DFT results

1. the gas-phase dissociation SbF2Br → SbFBr + F: r2SCAN-D4//ωB97X-D3(BJ) (remark: not checked against measurements) bond dissociation energy at 0 K 4.76 eV
2. gas-phase dissociation GeMe2(OH)2 → GeMe(OH)2 + CH3: ωB97M-V//ωB97X-D3(BJ) (remark: not checked against measurements) bond dissociation energy at 0 K 3.42 eV
3. gas-phase dissociation Ge(O)Me2 → GeMe2 + O: B2GP-PLYP-D3(BJ)//ωB97X-D3(BJ) (remark: not checked against measurements; a structure keeps a stray imaginary mode) bond dissociation energy at 0 K 4.83 eV
4. gas-phase dissociation SiH3(NEt2) → SiH2(NEt2) + H: B2GP-PLYP-D3(BJ)//ωB97X-D3(BJ) (remark: not checked against measurements) bond dissociation energy at 0 K 3.68 eV